Simulation summary

r2SCAN predicts that Lu2CdO4 in Fd-3m has a mean atomic volume of 14.6 A^3/atom.